Simulation summary

| crystal | system | theory | remark | lower bound on log10 of the ratio of the uptake rate on H-terminated Si to that on SiO₂ at 150 °C | lower bound on log10 of the ratio of the uptake rate on H-terminated Si to that on SiO₂ at 250 °C | lower bound on log10 of the ratio of the uptake rate on H-terminated Si to that on SiO₂ at 350 °C | upper limit at 150 °C of log10(uptake rate on H-terminated Si / uptake rate on SiO₂) | upper limit at 250 °C of log10(uptake rate on H-terminated Si / uptake rate on SiO₂) | upper limit at 350 °C of log10(uptake rate on H-terminated Si / uptake rate on SiO₂) |
|---|---|---|---|---|---|---|---|---|---|
| hydrogen-terminated silicon (100) (2×1, one hydrogen per dimer atom) compared to amorphous SiO₂ with 4.1 OH groups per square nanometer | initial uptake of bis(tert-butylimido)bis(dimethylamido)molybdenum with no inhibitor, precursor supplied at 10 Pa | transition-state theory on optB88-vdW//r2SCAN+rVV10 (no better than guessing on published processes) | r2SCAN+rVV10 missed its lab check on sticking probabilities; first steps on ideal surfaces, not a film's selectivity; one patch of a glass that a learned potential made; the limits are for a further step that takes 1 s or no time; the slab has a lower form; this approach missed its lab check on selectivity; uptake on H-terminated Si may be too high; uptake on SiO2 may be too high | -3.9 | -4.3 | -4.6 | -2.1 | -2.9 | -3.4 |